First-principles data

Formula	Symmetry	Theory	Magnetization M [μ_B/atom]
Sr6PdAu2	Pnnm	r2SCAN	0.00